* YHfPt₄Ga₂ (11-20) (P-6m2), film thickness 10.7 Å: HISS workfunction 4.31 eV